An interstitial iron atom in B3 aluminum arsenide (defect conc. 1E20/cm³, zero charge, 2 unpaired e⁻) was studied in HSE06 (partly with r²SCAN force constants) + T-matrix and Boltzmann transport (remark: the same calculation in r2SCAN missed its lab check; leaves out scattering by the defect's spin or reorientation), where its mean phonon-defect scattering rate (0.5 THz) equals 0.011 ns⁻¹, its mean phonon-defect scattering rate (1 THz) equals 0.22 ns⁻¹, its mean phonon-defect scattering rate (1.5 THz) equals 1.6 ns⁻¹, its mean phonon-defect scattering rate (2 THz) equals 7.3 ns⁻¹, its mean phonon-defect scattering rate (3 THz) equals 33 ns⁻¹ and its mean phonon-defect scattering rate (4 THz) equals 55 ns⁻¹.

A vanadium-on-aluminum substitution in alpha-aluminium oxide (1 × 10^20 defects per cm^3, each with charge -1 and 3 unpaired electrons, no phonon scattering by free carriers) was studied in HSE06 (partly with r²SCAN force constants) + T-matrix and Boltzmann transport (remark: the same calculation in r2SCAN missed its lab check on dopants that give free carriers; the defect's scattering is probably a little low; leaves out scattering by the defect's spin or reorientation), where its mean phonon-defect scattering rate (2 THz) equals 0.25 ns⁻¹, its mean phonon-defect scattering rate (3 THz) equals 1.4 ns⁻¹, its mean phonon-defect scattering rate (4 THz) equals 5.3 ns⁻¹, its mean phonon-defect scattering rate (6 THz) equals 51 ns⁻¹, its mean phonon-defect scattering rate (8 THz) equals 87 ns⁻¹ and its mean phonon-defect scattering rate (12 THz) equals 100 ns⁻¹.

Within r²SCAN + T-matrix and Boltzmann transport, an interstitial iron atom in bixbyite indium sesquioxide (1 × 10^20 defects per cm^3, each with charge +2 and 4 unpaired electrons, no phonon scattering by free carriers) (remark: this method missed its lab check on dopants that give free carriers; the defect's scattering is probably a little low; leaves out scattering by the defect's spin or reorientation; rough, as an atom is too loosely held to be harmonic) is found to have a mean phonon-defect scattering rate (0.5 THz) of 0.38 ns⁻¹, a mean phonon-defect scattering rate (1 THz) of 11 ns⁻¹, a mean phonon-defect scattering rate (1.5 THz) of 100 ns⁻¹, a mean phonon-defect scattering rate (2 THz) of 170 ns⁻¹, a mean phonon-defect scattering rate (3 THz) of 110 ns⁻¹ and a mean phonon-defect scattering rate (4 THz) of 94 ns⁻¹.

Within r²SCAN + T-matrix and Boltzmann transport, an aluminum-on-carbon substitution in 4H-silicon carbide (space group P63mc) (4H, C(h) site, charge state +1, 2 unpaired electrons, free-carrier scattering neglected, defect concentration 1×10²⁰ cm⁻³) (remark: this method missed its lab check on dopants that give free carriers; the defect's scattering is probably a little low; leaves out scattering by the defect's spin or reorientation) is found to have a mean phonon-defect scattering rate (2 THz) of 0.92 ns⁻¹, a mean phonon-defect scattering rate (3 THz) of 5.9 ns⁻¹, a mean phonon-defect scattering rate (4 THz) of 38 ns⁻¹, a mean phonon-defect scattering rate (6 THz) of 280 ns⁻¹, a mean phonon-defect scattering rate (8 THz) of 230 ns⁻¹ and a mean phonon-defect scattering rate (12 THz) of 140 ns⁻¹.

Within r²SCAN + T-matrix and Boltzmann transport, an interstitial aluminum atom in beta-silicon nitride (charge state +3, free-carrier scattering neglected, defect concentration 1 × 10²⁰ cm⁻³) (remark: this method missed its lab check on dopants that give free carriers; the defect's scattering is probably a little low; this method makes the pure crystal's conductivity far too high) is found to have a mean phonon-defect scattering rate (2 THz) of 0.52 ns⁻¹, a mean phonon-defect scattering rate (3 THz) of 5.9 ns⁻¹, a mean phonon-defect scattering rate (4 THz) of 130 ns⁻¹, a mean phonon-defect scattering rate (6 THz) of 77 ns⁻¹, a mean phonon-defect scattering rate (8 THz) of 93 ns⁻¹ and a mean phonon-defect scattering rate (12 THz) of 65 ns⁻¹.

Within PBEsol (partly with r²SCAN force constants) + T-matrix and Boltzmann transport, an antimony-on-arsenic substitution in zinc-blende indium(III) arsenide (space group F-43m) (charge q = 0, n_def = 1×10²⁰ cm⁻³) (remark: the same calculation in r2SCAN missed its lab check; the host's gap nearly or wholly closes in this functional) is found to have a mean phonon-defect scattering rate (0.5 THz) of 0.023 ns⁻¹, a mean phonon-defect scattering rate (1 THz) of 1.7 ns⁻¹, a mean phonon-defect scattering rate (1.5 THz) of 24 ns⁻¹ and a mean phonon-defect scattering rate (2 THz) of 14 ns⁻¹.

A silver-on-gallium substitution in zinc-blende gallium(III) arsenide (space group F-43m) (charge state -2, free-carrier scattering neglected, defect concentration 1 × 10²⁰ cm⁻³) was studied in PBEsol (partly with r²SCAN force constants) + T-matrix and Boltzmann transport (remark: the same calculation in r2SCAN missed its lab check on dopants that give free carriers; the defect's scattering is probably a little low), where its mean phonon-defect scattering rate (0.5 THz) equals 0.046 ns⁻¹, its mean phonon-defect scattering rate (1 THz) equals 1.8 ns⁻¹, its mean phonon-defect scattering rate (1.5 THz) equals 130 ns⁻¹, its mean phonon-defect scattering rate (2 THz) equals 55 ns⁻¹, its mean phonon-defect scattering rate (3 THz) equals 55 ns⁻¹ and its mean phonon-defect scattering rate (4 THz) equals 7.3 ns⁻¹.

Within HSE06 (partly with r²SCAN force constants) + T-matrix and Boltzmann transport, a manganese substitutional in diamond (carbon) (1 × 10^20 defects per cm^3, each with charge +1 and 2 unpaired electrons, no phonon scattering by free carriers) (remark: the same calculation in r2SCAN missed its lab check on dopants that give free carriers; leaves out scattering by the defect's spin or reorientation; from a small supercell, whose images affect the defect strongly) is found to have a mean phonon-defect scattering rate (4 THz) of 2.1 ns⁻¹, a mean phonon-defect scattering rate (6 THz) of 180 ns⁻¹, a mean phonon-defect scattering rate (8 THz) of 120 ns⁻¹, a mean phonon-defect scattering rate (12 THz) of 56 ns⁻¹, a mean phonon-defect scattering rate (16 THz) of 130 ns⁻¹ and a mean phonon-defect scattering rate (24 THz) of 120 ns⁻¹.

An interstitial magnesium atom in zinc-blende boron phosphide (space group F-43m) (charge state +2, free-carrier scattering neglected, defect concentration 1 × 10²⁰ cm⁻³) was studied in r²SCAN + T-matrix and Boltzmann transport (remark: this method missed its lab check on dopants that give free carriers), where its mean phonon-defect scattering rate (1.5 THz) equals 0.049 ns⁻¹, its mean phonon-defect scattering rate (2 THz) equals 0.16 ns⁻¹, its mean phonon-defect scattering rate (3 THz) equals 0.89 ns⁻¹, its mean phonon-defect scattering rate (4 THz) equals 3.4 ns⁻¹, its mean phonon-defect scattering rate (6 THz) equals 31 ns⁻¹ and its mean phonon-defect scattering rate (8 THz) equals 100 ns⁻¹.

Within HSE06 (partly with r²SCAN force constants) + T-matrix and Boltzmann transport, Se on O's site in MgO (space group Fm-3m) (neutral, 1e20 defects/cm³) (remark: the same calculation in r2SCAN missed its lab check) is found to have a mean phonon-defect scattering rate (2 THz) of 0.77 ns⁻¹, a mean phonon-defect scattering rate (3 THz) of 4.5 ns⁻¹, a mean phonon-defect scattering rate (4 THz) of 23 ns⁻¹, a mean phonon-defect scattering rate (6 THz) of 180 ns⁻¹, a mean phonon-defect scattering rate (8 THz) of 190 ns⁻¹ and a mean phonon-defect scattering rate (12 THz) of 240 ns⁻¹.

Ba on Al's site in wurtzite AlN (space group P63mc) (charge -1, no free-carrier scattering, 1e20 defects/cm³) was studied in r²SCAN + T-matrix and Boltzmann transport (remark: this method missed its lab check on dopants that give free carriers; the defect's scattering is probably a little low), where its mean phonon-defect scattering rate (2 THz) equals 22 ns⁻¹, its mean phonon-defect scattering rate (3 THz) equals 370 ns⁻¹, its mean phonon-defect scattering rate (4 THz) equals 150 ns⁻¹, its mean phonon-defect scattering rate (6 THz) equals 84 ns⁻¹, its mean phonon-defect scattering rate (8 THz) equals 120 ns⁻¹ and its mean phonon-defect scattering rate (12 THz) equals 140 ns⁻¹.

Within r²SCAN + T-matrix and Boltzmann transport, Li on Si's site in diamond cubic Si (space group Fd-3m) (charge -1, 2 unpaired electrons, no free-carrier scattering, 1e20 defects/cm³) (remark: this method missed its lab check on dopants that give free carriers; leaves out scattering by the defect's spin or reorientation; rough, as its electronic state depends on the k-points; rough, as an atom is too loosely held to be harmonic) is found to have a mean phonon-defect scattering rate (1 THz) of 9.8 ns⁻¹, a mean phonon-defect scattering rate (1.5 THz) of 22 ns⁻¹, a mean phonon-defect scattering rate (2 THz) of 39 ns⁻¹, a mean phonon-defect scattering rate (3 THz) of 290 ns⁻¹, a mean phonon-defect scattering rate (4 THz) of 150 ns⁻¹ and a mean phonon-defect scattering rate (6 THz) of 150 ns⁻¹.

A hydrogen-on-nitrogen substitution in cubic boron nitride (charge state +1, 1 unpaired electron, free-carrier scattering neglected, defect concentration 1 × 10²⁰ cm⁻³) was studied in HSE06 (partly with r²SCAN force constants) + T-matrix and Boltzmann transport (remark: the same calculation in r2SCAN missed its lab check on dopants that give free carriers; the defect's scattering is probably a little low; leaves out scattering by the defect's spin or reorientation; from a small supercell, whose images affect the defect strongly), where its mean phonon-defect scattering rate (3 THz) equals 1.1 ns⁻¹, its mean phonon-defect scattering rate (4 THz) equals 4.0 ns⁻¹, its mean phonon-defect scattering rate (6 THz) equals 33 ns⁻¹, its mean phonon-defect scattering rate (8 THz) equals 180 ns⁻¹, its mean phonon-defect scattering rate (12 THz) equals 270 ns⁻¹ and its mean phonon-defect scattering rate (16 THz) equals 180 ns⁻¹.

A tantalum-on-zinc substitution in zincite (zinc(II) oxide) (charge state +3, free-carrier scattering neglected, defect concentration 1 × 10²⁰ cm⁻³) was studied in HSE06 (partly with r²SCAN force constants) + T-matrix and Boltzmann transport (remark: the same calculation in r2SCAN missed its lab check on dopants that give free carriers; the defect's scattering is probably a little low), where its mean phonon-defect scattering rate (1.5 THz) equals 96 ns⁻¹, its mean phonon-defect scattering rate (2 THz) equals 60 ns⁻¹, its mean phonon-defect scattering rate (3 THz) equals 130 ns⁻¹ and its mean phonon-defect scattering rate (4 THz) equals 120 ns⁻¹.

Within HSE06 (partly with r²SCAN force constants) + T-matrix and Boltzmann transport, Y on Si's site in zinc-blende GeSi (space group F-43m) (ordered model, charge +1, Y relaxed off the site, no free-carrier scattering, 1e20 defects/cm³) (remark: the same calculation in r2SCAN missed its lab check on dopants that give free carriers; rough, as its electronic state depends on the k-points; the real, disordered material conducts heat much less well) is found to have a mean phonon-defect scattering rate (0.5 THz) of 0.084 ns⁻¹, a mean phonon-defect scattering rate (1 THz) of 2.1 ns⁻¹, a mean phonon-defect scattering rate (1.5 THz) of 70 ns⁻¹, a mean phonon-defect scattering rate (2 THz) of 91 ns⁻¹, a mean phonon-defect scattering rate (3 THz) of 140 ns⁻¹ and a mean phonon-defect scattering rate (4 THz) of 120 ns⁻¹.

Within r²SCAN + T-matrix and Boltzmann transport, a rhodium-on-gallium substitution in wurtzite gallium(III) nitride (space group P63mc) (charge state +2, free-carrier scattering neglected, defect concentration 1 × 10²⁰ cm⁻³) (remark: this method missed its lab check on dopants that give free carriers; the defect's scattering is probably a little low) is found to have a mean phonon-defect scattering rate (1 THz) of 0.034 ns⁻¹, a mean phonon-defect scattering rate (1.5 THz) of 0.21 ns⁻¹, a mean phonon-defect scattering rate (2 THz) of 0.91 ns⁻¹, a mean phonon-defect scattering rate (3 THz) of 23 ns⁻¹, a mean phonon-defect scattering rate (4 THz) of 82 ns⁻¹ and a mean phonon-defect scattering rate (6 THz) of 53 ns⁻¹.

A magnesium-on-aluminum substitution in B3 aluminium phosphide (charge state -1, free-carrier scattering neglected, defect concentration 1 × 10²⁰ cm⁻³) was studied in PBEsol (partly with r²SCAN force constants) + T-matrix and Boltzmann transport (remark: the same calculation in r2SCAN missed its lab check on dopants that give free carriers; the defect's scattering is probably a little low), where its mean phonon-defect scattering rate (1 THz) equals 0.067 ns⁻¹, its mean phonon-defect scattering rate (1.5 THz) equals 0.38 ns⁻¹, its mean phonon-defect scattering rate (2 THz) equals 1.7 ns⁻¹, its mean phonon-defect scattering rate (3 THz) equals 62 ns⁻¹, its mean phonon-defect scattering rate (4 THz) equals 62 ns⁻¹ and its mean phonon-defect scattering rate (6 THz) equals 35 ns⁻¹.

Within r²SCAN + T-matrix and Boltzmann transport, a nitrogen substitutional in diamond-cubic germanium (space group Fd-3m) (charge state -1, free-carrier scattering neglected, defect concentration 1 × 10²⁰ cm⁻³) (remark: this method missed its lab check on dopants that give free carriers; sensitive to a small gap between the defect's levels) is found to have a mean phonon-defect scattering rate (0.5 THz) of 0.058 ns⁻¹, a mean phonon-defect scattering rate (1 THz) of 1.0 ns⁻¹, a mean phonon-defect scattering rate (1.5 THz) of 5.9 ns⁻¹, a mean phonon-defect scattering rate (2 THz) of 23 ns⁻¹, a mean phonon-defect scattering rate (3 THz) of 37 ns⁻¹ and a mean phonon-defect scattering rate (4 THz) of 12 ns⁻¹.

An oxygen-on-arsenic substitution in cubic boron arsenide (space group F-43m) (charge state +1, off-center O, free-carrier scattering neglected, defect concentration 1×10²⁰ cm⁻³) was studied in HSE06 (partly with r²SCAN force constants) + T-matrix and Boltzmann transport (remark: the same calculation in r2SCAN missed its lab check on dopants that give free carriers; from a small supercell, whose images affect the defect strongly), where its mean phonon-defect scattering rate (1.5 THz) equals 1.3 ns⁻¹, its mean phonon-defect scattering rate (2 THz) equals 4.1 ns⁻¹, its mean phonon-defect scattering rate (3 THz) equals 24 ns⁻¹, its mean phonon-defect scattering rate (4 THz) equals 89 ns⁻¹, its mean phonon-defect scattering rate (6 THz) equals 100 ns⁻¹ and its mean phonon-defect scattering rate (8 THz) equals 110 ns⁻¹.

An interstitial silicon atom in zinc-blende indium(III) phosphide (space group F-43m) (charge state +2, free-carrier scattering neglected, defect concentration 1 × 10²⁰ cm⁻³) was studied in PBEsol (partly with r²SCAN force constants) + T-matrix and Boltzmann transport (remark: the same calculation in r2SCAN missed its lab check on dopants that give free carriers; the defect's scattering is probably a little low), where its mean phonon-defect scattering rate (0.5 THz) equals 0.014 ns⁻¹, its mean phonon-defect scattering rate (1 THz) equals 1.1 ns⁻¹, its mean phonon-defect scattering rate (1.5 THz) equals 36 ns⁻¹, its mean phonon-defect scattering rate (2 THz) equals 85 ns⁻¹ and its mean phonon-defect scattering rate (3 THz) equals 290 ns⁻¹.

Er on Ga's site in beta-Ga2O3 (space group C2/m) (octahedral Ga site, neutral, 1e20 defects/cm³) was studied in HSE06 (partly with r²SCAN force constants) + T-matrix and Boltzmann transport (remark: the same calculation in r2SCAN missed its lab check), where its mean phonon-defect scattering rate (1.5 THz) equals 5.0 ns⁻¹, its mean phonon-defect scattering rate (2 THz) equals 78 ns⁻¹, its mean phonon-defect scattering rate (3 THz) equals 91 ns⁻¹, its mean phonon-defect scattering rate (4 THz) equals 67 ns⁻¹ and its mean phonon-defect scattering rate (6 THz) equals 53 ns⁻¹.